Simulation summary

compound; space group; case; method; remark; result
ScNbSi; P4/nmm, tetragonal; (100) facet, 7.7 Å thick film; optB86b-vdW; doubtful: it includes the strain energy of another functional's geometry; surface energy per unit area 2.17 J/m²
Cu2ZnGa2Se2S3; Cm; -; PBEsol; -; "strong-absorption onset (α = 10 μm⁻¹) 1.976 eV; power reflection coefficient at 589 nm 30.79 %; RI at 589 nm 3.382; imaginary refractive index (589 nm) 0.587; RI at 193 nm 2.163; imaginary refractive index (193 nm) 2.200"
bcc molybdenum; -; -; PBEsol+DMFT; -; "maximum long-time d-shell magnetic moment in the paramagnetic phase 0.066 Bohr magnetons; highest instantaneous on-site magnetic moment of the d electrons 1.749 Bohr magnetons; mass enhancement factor 1.102"
Nb2In5; P4/mbm, tetragonal; -; HSE12s+SOC; -; calculated band-gap energy 0.00 eV
Co2Ga2Sn; P-3m1, trigonal; -; HSE06; -; D(E) averaged from about 0.4 eV below to about 0.4 eV above E_F 0.501 states/eV per atom
PNO; I2_12_12_1, orthorhombic; neutral nitrogen vacancy, relative to the pure elements, supercell of 48 atoms; vdW-DF; doubtful: it includes the strain energy of another functional's geometry; defect formation enthalpy ΔH_f 2.40 eV
Ag4CdGe2S7; Cc, monoclinic; bismuth at the germanium position (site 1 of 2), 1-in-4 replacement; r2SCAN; -; substitution energy E_sub 1.32 eV
BeAg2SnS4; I-42m, tetragonal; gallium at the tin position, 1-in-4 replacement; PBEsol; -; substitution energy E_sub -0.47 eV
Al7As5Sb2; Cm, monoclinic; -; r2SCAN; -; "lattice parameter a 7.111 Å; lattice parameter b 28.90 Å; c-axis length 4.117 Å"
CaMg2Au2; P4/mmm, tetragonal; neutral magnesium antisite on the gold site, relative to the pure elements, supercell of 30 atoms; r²SCAN+SOC; doubtful: it includes the strain energy of another functional's geometry; defect formation enthalpy ΔH_f 1.48 eV
full-Heusler ZrFe2Si; -; neutral iron antisite on the silicon site, periodic cell with 32 atoms; OFR2; doubtful: the moment doesn't fit the electron count, so bands are partly filled on this k-mesh; "total magnetic moment per cell 4.972 Bohr magnetons; maximum spin magnetic moment on a single atom 3.055 Bohr magnetons"
Rb2TeO2F4; I4/m, tetragonal; (101) facet, 20.4 Å thick film; HSE06; -; valence band maximum below the vacuum level 7.56 eV